DFT results

Calculations on the elementary step CH3CH2CH2CH3* + * → CH3CH2CH2CH2* + H* on C54-TiSi2(111) with Si termination with optB88-vdW//rev-vdW-DF2 (remark: the same calculation in rev-vdW-DF2 missed its lab check) yield a reaction barrier measured from the adsorbed reactant of 1.52 eV and an energy of the activated complex relative to the reactant in the gas phase of 1.06 eV.
With r²SCAN+rVV10//rev-vdW-DF2, we obtain for the bond-breaking step MoF6* → MoF5* + fluorine adatom on molybdenum (110) with a preadsorbed NH density of 5.3 nm⁻² (1.12 nm² cell) (remark: the same calculation in rev-vdW-DF2 missed its lab check on clean surfaces' barriers; the layer rearranges into a higher form than its reference, and a lower one may exist; DFT didn't follow the whole path; the saddle is mainly another motion than the bond's breaking) a reaction barrier measured from the adsorbed reactant of 0.00 eV.